triclinic ReSSe (space group No. 2), free-standing 2D crystal, 1L by HSE06@PBE => ionization energy 5.61 eV
pyrite-type OsS2 (space group Pa-3), (001) surface, 8.4 Å film by r2SCAN => ionization energy 4.98 eV
ordered SnSe1.25S0.75, free-standing 2D crystal by LDA => ionization energy 6.30 eV
scacchite (MnCl2) (space group R-3m), sheet, 2 layers by PBEsol (remark: not the ground state) => ionization energy 6.22 eV
W2S3Se (space group Cm), sheet, 1 layer by HSE06 (remark: doubtful) => ionization energy 5.70 eV
InGaAs2 (space group P3m1), (11-20) surface, 10.5 Å film by PBE => ionization energy 4.99 eV
Ge2HSi2, free-standing 2D crystal by PBE => ionization energy 4.35 eV
(11-20)-oriented rhombohedral ClLiNY surface (space group No. 160), 7.0 Å slab by WC => ionization energy 3.66 eV
BiSb3Se2Te4 (space group Cm), (010) surface, 8.4 Å film by PBE => ionization energy 5.00 eV
PbF4 (space group I4/mmm), sheet, 3 layers by r2SCAN+D3(BJ) => ionization energy 11.20 eV
HfO2, (001) film, about 8 Å thick, with W for the outermost Hf by HSE06@PBE => ionization energy 4.47 eV
(010)-oriented monoclinic Al3AsPSb surface (space group No. 8), 8.2 Å slab by r2SCAN => ionization energy 5.58 eV
(11-20)-oriented rhombohedral PbSeSnTe surface (space group No. 160), 6.6 Å slab by HSEsol => ionization energy 4.67 eV
PbSb2O6-type CaSb2O6 (space group P-31m), (11-20) surface, 10.5 Å film by PBE => ionization energy 7.07 eV
Ta2O5 (space group Cmmm), (010) surface, 13.0 Å film by PBE => ionization energy 5.63 eV
(11-20)-oriented trigonal AlGaInP3 surface (space group No. 156), 7.9 Å slab by HSE06@PBE => ionization energy 5.91 eV
CdI2-type hafnium diselenide, free-standing 2D crystal, 4 monolayers by r2SCAN+rVV10 => ionization energy 5.78 eV
(001)-oriented rutile-type calcium bromide surface, 11.0 Å slab by SCAN => ionization energy 6.63 eV
(001)-oriented diamond cubic tin surface, 9.8 Å film with H-terminated surfaces by PBEsol => ionization energy 4.78 eV
SnSiO4 (space group C2221), (110) surface, 15.3 Å film by PW91 => ionization energy 8.30 eV
Pb2SSe (space group Pmn21), (100) surface, 6.4 Å film by PBEsol => ionization energy 4.51 eV
orthorhombic ordered W0.5Mo0.5O3 (space group No. 31), free-standing 2D crystal, 1L by PBE (remark: doubtful) => ionization energy 8.09 eV
beta-RuP4 (space group P-1), (001) surface, 11.7 Å film by rev-vdW-DF2 => ionization energy 5.17 eV
(010)-oriented cotunnite-type calcium fluoride surface, 3.6 Å slab by PBEsol => ionization energy 9.03 eV; vs observed: CaF2 (Fm-3m): ionisation energy 11.96 eV (printed as work function, counted from valence band top)
Y2O3 (space group R-3c), (0001) surface, 5.0 Å film by LDA => ionization energy 3.64 eV
(010)-oriented monoclinic CoGaNa2O4 surface (space group No. 12), 5.9 Å slab by r2SCAN+rVV10 => ionization energy 4.09 eV
(100)-oriented orthorhombic As2Ga3P surface (space group No. 44), 5.9 Å slab by PBE => ionization energy 5.05 eV
bismuth chloride, free-standing 2D crystal by optB88-vdW => ionization energy 7.98 eV
cadmoselite (cadmium selenide), (11-20) facet, 4.3 Å slab by PBEsol => ionization energy 5.89 eV; vs observed: CdSe (wurtzite, P63mc): ionisation energy 6.62 eV (photothreshold)
In2AlSb3 (space group I-4m2), (100) surface, 9.2 Å film by PBE => ionization energy 4.64 eV
La2GeBr2 (space group R-3m), sheet, 2 layers by BLYP+D3 => ionization energy 4.40 eV
CsI (space group Fm-3m), (001) surface, 15.6 Å film by r2SCAN+D4 => ionization energy 5.67 eV; vs observed: CsI (Pm-3m): ionisation energy 6.45 eV (photoelectric threshold)